Computed values

With r²SCAN, we obtain for a Ga atom (bonded to 4 O; 3.84 Å from the defect) at an O vacancy (charge +2; the missing O was bonded to 1 Ga and 3 Zn; nearest metals Ga at 2.1 Å, Zn at 2.2 Å, Zn at 2.3 Å, Zn at 2.4 Å and Zn at 3.7 Å) in amorphous GaZnO_x (Ga/Zn = 1/1) (remark: such values missed their lab check; a learned potential made the glass) a C_Q(⁷¹Ga) of 20.4 MHz and an asymmetry parameter of the nuclear quadrupole interaction of 0.41.
Calculations on vacancy-mediated migration of Pd in Ti2N (dititanium nitride) (#136) (substitutional on the Ti site, paired with a Ti vacancy, chemical potentials limited by the elemental phases or spontaneous vacancy formation, competing compounds neglected) with RPBE on r2SCAN geometries (remark: the same calculation in r2SCAN missed its lab check; diffusion in real samples may be far faster) yield an Ea for diffusion, equilibrium cv, Ti-rich of 5.10 eV and an Ea for diffusion, equilibrium cv, N-rich of 3.33 eV.
With HSE06-D3(BJ)//r2SCAN+rVV10 with a ωB97M-V cluster correction, we obtain for the etch step (*Ge)2(*SiCl)SiCl + Cl(g) → (*Ge)(*SiCl)SiCl2 + *Ge• (Cl• breaking the Si-Ge back bond, from the Si side; Ge in place of two of the site's Si neighbours) on Si(100)-(2×1) surface with every surface dimer terminated by one Cl per atom (in-plane supercell area: 1.18 nm2) (remark: not checked against measurements; its electronic state is in doubt; without the halogen atom's spin-orbit coupling) a ΔE from the separated reactants to the product of -1.53 eV.
With r²SCAN, we obtain for S substituting for Si at the coincidence interface of B20 CoSi(001) with bcc Ta(110) (most stable site, solute coverage 1 per 1.15 nm², surface-cell ratio 6:15, rotation angle 1°, Ta strain 2.7% and -3.2%) (remark: an idealized interface, with no sites tried inside the Ta; r2SCAN probably overstates its magnetism; the host has moments that may be an artifact; the interface was relaxed in a higher electronic state) a minimum S-Co distance from the solute of 2.08 angstrom, a minimum S-Ta distance from the solute of 2.31 angstrom, a Bader charge of solute S of -1.09 e and a Voronoi volume of the S solute of 12.6 Å³.
Calculations on the Hf-Si pair (HfSi–SiN) in β-silicon nitride (ground-state configuration in each charge state) with DD-r2SCAN (remark: not checked against measurements) yield a relaxation volume for q = -2, EF at the VBM of 14.7 Å³ and a relaxation volume at charge -2, Fermi level at the bottom of the conduction band of 10.1 Å³.
With harmonic transition-state theory on r2SCAN+rVV10//rev-vdW-DF2, we obtain for the reaction Ru(dmpd)2* → Ru(CH3C(CH)CHC(CH2)CH3)(dmpd)* + H* on Ru(0001) precovered with 1.3 dmpd per nm² (1.59 nm² cell, dmpd: 2,4-dimethylpentadienyl) (remark: the same calculation in rev-vdW-DF2 missed its lab check on clean surfaces' barriers; may be too fast, as any rise to the separated fragments isn't counted) a log10 of the forward rate coefficient in s⁻¹ at 200 °C of 11.8, a log10 of the forward rate coefficient in s⁻¹ at 300 °C of 12.2 and a log10 of the forward rate coefficient in s⁻¹ at 400 °C of 12.4.
With RPBE//rev-vdW-DF2, we obtain for AlH(CH3)2 on the CH3O-modified Al3Ta(110) slab (aluminum termination, initial CH3O surface density 8.6 per nm²) (periodic surface cell of 1.4 square nanometres) (remark: the layer has a lower arrangement that the search missed; a rough estimate, and no saddle; the path's top lies elsewhere) an energy cost of forcing the molecule through the layer, with respect to the gas of 2.25 eV.
With HISS, we obtain for a substitutional Cr impurity at the B site (CrB) in BN (boron nitride) (#216) (μ_tot(q = 0) = 3 μB, μ_tot(q = -1) = 4 μB) (remark: such values missed their lab check) an emission linewidth at 0 K for electron capture by the 0 charge state of 0.54 eV and an emission FWHM at 0 K for hole capture in charge state -1 of 0.55 eV.
With LDA, we obtain for polar orthorhombic (Pca21) HfO2 with Al on 6.25% of the cation sites and Nb on 6.25% of the cation sites ((001) film, 0% biaxial strain, Hf28Al2Nb2O64 SQS cell, homogeneous polarization switching with polar and spacer layers interchanged) (remark: not checked against measurements) a ferroelectric switching barrier of 55.0 meV per formula unit, an E_reversed − E_initial (dopants fixed in place) of 8.9 meV per formula unit and a spontaneous polarisation along c, taken as half the switched charge of 52.9 μC/cm2.
With r2SCAN+rVV10, we obtain for a shorted capacitor of polar (Pca21) Hf0.5Zr0.5O2 (001) on Ti-ended TiN(111) and under Nb-ended NbN(111) (8 cation planes thick, ordered alloy, rock-salt TiN and rock-salt NbN strained to fit the film, abrupt single-domain model, polarization counted from cubic fluorite, polarized away from the top interface, at the interface that the polarization points away from) (remark: not checked against measurements; an electrode reconstructed; the film became distorted at an interface) a number of contacts per unit area between film O and electrode Nb atoms of 22.7 per nm², a shortest distance from a film oxygen atom to an electrode niobium atom of 2.14 angstrom, a mean separation of film O and electrode Nb atoms in contact across the interface of 2.19 angstrom, a number of contacts per unit area between film Zr and electrode Nb atoms of 12.6 per nm², a shortest distance from a film zirconium atom to an electrode niobium atom of 2.90 angstrom and a mean separation of film Zr and electrode Nb atoms in contact across the interface of 3.45 angstrom.
With r²SCAN, we obtain for Zn solutes at the symmetric Σ11 (332)[1-10] tilt boundary in fcc Cu (boundary loaded with 0.83 solute atoms per nm²) (remark: this method missed its lab check) a minimum segregation energy over all sites, relative to the most stable bulk Cu site (negative if bound) of -0.13 eV.
With r2SCAN+rVV10, we obtain for the band of the Hf-O stretch of OH bonded to Hf (mixed with the symmetric Al-O stretch of OH bonded to two Al and Hf; one mode per cell) at the reacting site after the step O-HfCl3* + H2O → O-HfCl2(OH)* + HCl (earlier: HfCl4 binds at O-H and loses Cl as HCl) on hydroxylated α-Al2O3(0001), with 15.3 bridging OH per nm² (1.4 nm² cell) (remark: the product may have lower forms) a mean length of the bonds involved in the stretch of 1.972 angstrom and an interatomic force constant along the bond axis, from the Cartesian Hessian of 17.9 eV/Å².
Calculations on inward diffusion of F at the W(100) surface (1.2 F atoms/nm², from its most stable site up to 2.15 Å deep to that 2.15 to 4.3 Å deep) with r2SCAN+rVV10 on rescaled rev-vdW-DF2 geometries (remark: not checked against measurements) yield an Ea (overall, without ZPE) of 0.76 eV.
Calculations on Y-doped polar orthorhombic HfO2 (Pca2₁) with Y on 6.25% of cation sites and charge-compensating vacancies on 1.56% of O sites ((111) layer, +1% biaxial strain, one quasi-random Hf30Y2O63 structure, lowest polarization-inversion path found with no constraint on the path, 32 formula units) with r2SCAN+rVV10 (remark: not checked against measurements; the saddle is unconfirmed) yield a ferroelectric switching barrier of 42.0 meV per formula unit.
With r2SCAN+rVV10//rev-vdW-DF2, we obtain for CH3CH(CH2)NH2 adsorbed on the (100) facet of NiAl with Al as the terminating layer (remark: the same calculation in rev-vdW-DF2 missed its lab check) an energy of formation from CH4(g), NH3(g) and H2(g) of 0.42 eV.
With optB88-vdW//rev-vdW-DF2, we obtain for the reaction Ni(tmeda)Cl2* + Si* → Ni(tmeda)Cl* + SiCl* on Ni/Si-terminated NiSi(111) precovered with 2.6 Si per nm² (1.54 nm² cell, tmeda: tetramethylethylenediamine) (remark: the same calculation in rev-vdW-DF2 missed its lab check on clean surfaces' barriers; an adsorbed state may be short-lived; further bonds break past the saddle) an activation energy relative to the separately adsorbed reactants of 0.48 eV.